{"formula": "the gas-phase dissociative electron attachment e⁻ + La(SiH3)3 → La(SiH3)2 + SiH3⁻", "xc": "PBE0-D3(BJ)//ωB97X-D3(BJ)", "remark": "not checked against measurements", "thermodynamic energy threshold E_thr at 0 K [eV]": 0.98}
{"formula": "bare Cu(100)", "case": "reaction BuSH → SH* + C4H9* (BuSH = butanethiol), 1.01 nm² cell", "xc": "r²SCAN+rVV10", "remark": "not checked against measurements", "E(adsorbed products) − E(separated reactants), with the surface annealed [eV]": -1.84}
{"formula": "wurtzite-type ZnO with calcium substituted on 25% of the cation sites", "case": "(0001) film, -3% epitaxial strain, one Zn36Ca12O48 SQS supercell, single-domain state", "xc": "GGA-PBEsol", "remark": "the same calculation in r2SCAN+rVV10 missed its lab check", "d33,f along the film normal [pm/V]": 5.78}
{"formula": "an O vacancy in amorphous In-Ga-Zn oxide (In:Ga:Zn = 2:3:1)", "case": "174-atom sample no. 2", "xc": "r²SCAN + transition-state theory", "remark": "a learned potential made the glass; not checked against measurements; corrected for the glass's own relaxation", "log₁₀ Dq (cm² s⁻¹), q = +2, at 100 °C": -25.7, "log₁₀ Dq (cm² s⁻¹), q = +2, at 200 °C": -20.6, "log₁₀ Dq (cm² s⁻¹), q = +2, at 300 °C": -17.3, "log₁₀ Dq (cm² s⁻¹), q = +2, at 400 °C": -15.0}
{"formula": "CHCCCH(a) → CHCCC(a) + H(a) on the Mo(110) facet", "xc": "RPBE//rev-vdW-DF2", "reaction barrier measured from the adsorbed reactant [eV]": 0.94, "ETS − E(gas-phase reactant) [eV]": -3.62}
{"formula": "single-atom Cl adsorbate on free-standing puckered GeS monolayer", "xc": "rev-vdW-DF2", "preferred charge state when the Fermi level lies at the middle of the band gap [e]": -1}
{"formula": "InGaZnO4 in the amorphous phase", "case": "Zn atom (bonded to 4 O; 1.63 Å from the defect) at an O vacancy (charge +2; the missing O was bonded to 2 Ga and 1 Zn; nearest metals Zn at 1.6 Å, Ga at 2.3 Å, Ga at 2.3 Å, Ga at 2.6 Å and Ga at 3.2 Å)", "xc": "r²SCAN", "remark": "such values missed their lab check; a learned potential made the glass", "⁶⁷Zn quadrupole coupling constant (C_Q) [MHz]": -29.8, "asymmetry parameter η of the electric field gradient tensor": 0.33}
{"formula": "Si(111), with one H on each top Si atom, then modified (added H: 3.5 per nm²)", "case": "recoil ejection of SiH2 from the surface, kick along the outward normal to the group SiH2 as a whole, which has 2 Si-Si bonds to the surface and whose Si lies 0.94 Å below the highest atom, 1.15 nm² cell at 0 K, one trajectory after a recoil of 6.554 eV", "xc": "r²SCAN molecular dynamics", "increase in potential energy at t = 8.37 fs [eV]": 0.75, "increase in potential energy at t = 17.48 fs [eV]": 2.14, "increase in potential energy at t = 28.77 fs [eV]": 3.72, "increase in potential energy at t = 43.73 fs [eV]": 4.82, "increase in potential energy at t = 65.55 fs [eV]": 5.53, "increase in potential energy at t = 94.15 fs [eV]": 5.65}
{"formula": "amorphous Al2O3 film surface with an areal OH density of 7.2/nm²", "case": "Mo(CO)6 adsorbed on a full inhibitor layer of acetic acid (bound by AcOH + OH* → C2H3O2* + H2O; 5.4 per nm²), surface cell area 1.11 nm²", "xc": "transition-state theory on optB88-vdW//r²SCAN+rVV10", "remark": "not checked against measurements; one patch of a glass that a learned potential made; the reference layer relaxed to a lower form; the slab has a lower form; with estimated vibrations", "Arrhenius activation energy of molecular desorption at 250 °C [eV]": 0.58, "log10 of the rate constant for non-dissociative desorption in s⁻¹ at 150 °C": 9.5, "log10 of the rate constant for non-dissociative desorption in s⁻¹ at 250 °C": 10.8, "log10 of the rate constant for non-dissociative desorption in s⁻¹ at 350 °C": 11.7}
{"formula": "AbA BcB AbA polytype of 3-layer MoSe2", "case": "bottom-up stacking notation, uppercase anions", "xc": "optB86b-vdW", "remark": "not checked against measurements", "interlayer gap d between layers 1 and 2 from the bottom, measured between facing atomic planes [Å]": 3.169, "interlayer gap d between layers 2 and 3 from the bottom, measured between facing atomic planes [Å]": 3.169}
{"formula": "amorphous 2:1:2 indium-gallium-zinc oxide", "case": "O atom (bonded to 3 In and 1 Zn; 2.45 Å from the defect) at an O vacancy (charge 0; the missing O was bonded to 2 In and 2 Zn; nearest metals In at 2.0 Å, In at 2.2 Å, Zn at 2.6 Å, Zn at 3.1 Å and In at 3.7 Å)", "xc": "HSE06 on r²SCAN geometries", "remark": "such values missed their lab check; a learned potential made the glass; it may ionize in a larger cell", "¹⁷O quadrupolar coupling constant C_Q [MHz]": 1.85}
{"formula": "amorphous 3:2:1 indium-gallium-zinc oxide", "case": "O atom (bonded to 2 In, 1 Ga and 1 Zn; 3.20 Å from the defect) at interstitial H (charge +1; as a hydroxyl; nearest metals Ga at 2.4 Å, Zn at 2.5 Å, Ga at 3.1 Å, In at 3.2 Å and Zn at 3.7 Å)", "xc": "r²SCAN", "remark": "not checked against measurements; a learned potential made the glass; without the cell's charged background, about 0.2 eV higher per unit of positive charge; with the core hole its sign may differ", "O 1s binding energy shift without final-state effects, relative to the O average in the defect-free film [eV]": 0.06, "ΔEB(O 1s, initial state) with respect to the same site in the defect-free cell [eV]": 0.43}
{"formula": "NiAl(110) (clean surface)", "case": "Si atom (bonded to H and 3 N) of intact adsorbed SiH(NMe2)3, adsorption density 1.08 nm⁻²", "xc": "r²SCAN ΔSCF on r²SCAN+rVV10 geometries", "remark": "not checked against measurements; at best metastable, as a reacted form is lower; the hole is probably overscreened in this small cell", "core-level Si 2p3/2 binding-energy shift (relative to Si bonded to H and 3 N in gaseous SiH(NMe2)3, after adding the adsorbate-free surface's work function) [eV]": 0.89, "final-state (screening) part of the Si 2p3/2 shift (relative to Si bonded to H and 3 N in gaseous SiH(NMe2)3, after adding the adsorbate-free surface's work function) [eV]": -1.87}
{"formula": "the gas-phase insertion Al(CH3)2Cl + SiH2 → Al(SiH2Cl)(CH3)2", "xc": "CCSD(T)//ωB97X-D3(BJ)", "remark": "the same calculation in ωB97M-V missed its lab check on activation energies", "enthalpy change at 298 K from the separated reactants to the singlet activated complex of step 2 of 2 [kJ/mol]": -137.3}
{"formula": "one Cd atom on unsupported monolayer h-BN with a four-atom pore (one B and its three neighbours missing)", "case": "at its final position after adsorption", "xc": "r²SCAN+rVV10", "remark": "this method missed its lab check", "distance from the sheet's mid-plane [Å]": 2.57}
{"formula": "Ge(110) surface with its remaining dangling bonds terminated by H", "case": "reaction GeCl4(g) → GeCl3* + Cl* (dissociative adsorption) at two bonded surface atoms (bare Ge and bare Ge), 1.36 nm² supercell", "xc": "r²SCAN+rVV10", "interatomic distance of the newly created Ge-Ge bond in the reaction product [Å]": 2.50, "Cl–Ge distance for the bond formed in the reaction, in the product [Å]": 2.20}